C6H5FN2 (space group No. 2), at 3 gigapascals; HSE06+D3(BJ); calculated smallest direct gap: 4.394 eV
Cd5ZnSSe5 (space group P3m1), -2% biaxial strain in the (0001) plane; HSE06; calculated smallest direct gap: 1.500 eV; directionally averaged hole effective mass (harmonic mean): 0.340 m_e; strain energy: 6.664 meV/atom; mean biaxial stress (tension positive): -1.787 GPa
Rb2AsSiH (space group No. 11); HSE06; calculated smallest direct gap: 1.164 eV
silicon(IV) selenide (space group No. 14); LDA; calculated smallest direct gap: 2.081 eV